When AuAg2S2 (I4/mmm, No. 139) is calculated with HISS, the density of states within about 0.4 eV of the Fermi level is 0.186 states/eV per atom.
When a Vac_Ca^0 center (site 2 of 2) in SrCa2LaIr (P4/mmm, No. 123) (supercell of 30 atoms) is calculated with PBEsol, the density of states within about 0.4 eV of the Fermi level is 0.804 states/eV per atom.
When a Se_S center in corundum-type indium sulphide (1 out of 24) is calculated with PET-OMat-S (machine-learned potential), the substitution energy is 0.17 eV.
When a Pb_Sn center in NaCl-type tin(II) selenide (1 out of 16) is calculated with LAK (remark: doubtful: it includes the strain energy of another functional's geometry), the substitution energy is -0.78 eV.